DFT results

DFT (PBEsol) gives ScZnIn (P31m) an electronic density of states near the Fermi level (within about 0.4 eV) of 0.637 states/eV per atom.

vdW-DF3-opt2 predicts that Zr3CoNi2Al3 (P-62m) has an atomic volume of 16 Å3/atom.

optB88-vdW predicts that substitutional Ta on the vanadium site (Ta_V) in VW2GeSi5 (I4mm) (1 in every 4 substituted) (remark: doubtful: it includes the strain energy of another functional's geometry) has an energy of substitution of 0.1 eV.

mBEEF gives the neutral N vacancy (V_N) (site 2 of 4) in InGa5N4As2 (Cm) (relative to the pure elements, supercell of 36 atoms) (remark: doubtful: it includes the strain energy of another functional's geometry) a defect formation enthalpy ΔHf of 2.2 eV.

DFT (PBEsol) predicts that Cs2HfBrCl4I (I4mm) has a hole conductivity effective mass (directional harmonic mean) of 0.942 m_e, a shear modulus (VRH average) of 6.04 GPa, a Hill-averaged Young's modulus of 15.25 GPa, a c11 of 20.74 GPa, a c12 of 5.62 GPa and a c13 of 7.41 GPa.

hybrid DFT (HSE06) predicts that the neutral Hf vacancy (V_Hf) in Hf3Zr3In (P63/m) (28-site supercell) has an electronic density of states near the Fermi level (within about 0.4 eV) of 0.689 states/eV per atom.

r²SCAN+SOC predicts that substitutional Cu on the Ta site (Cu_Ta) (site 2 of 2) in TaIr (Pmma) (1 in every 12 substituted) (remark: doubtful: it includes the strain energy of another functional's geometry) has an energy of substitution of 1.2 eV.

hybrid DFT (HSE06) predicts that substitutional Cl on the Se site (Cl_Se) (site 4 of 4) in BeZn3Se4 (R3m) (1 in every 16 substituted) (remark: doubtful: it includes the strain energy of another functional's geometry) has an energy of substitution of 1.9 eV.

HISS predicts that BeZnS2 (Cm) has an effective mass of electrons of 0.39 m_e.

hybrid DFT (HSE06) gives Mn substituting for Fe in Zr3FeSi3 (C2/m) (1 in 6) an energy of substitution of 0.7 eV.

DFT (r2SCAN) predicts that a (100)-oriented La5GaSe4 surface (I4/m) (d_slab = 14.4 Å) has an electronic density of states near the Fermi level (within about 0.2 eV) of 0.496 states/eV per atom.

DFT (r2SCAN) gives RbKHgTe (F-43m) a calculated largest spacing between adjacent energy levels near the Fermi level of 2.272 eV and a calculated electronic gap between occupied and empty levels of 2.272 eV.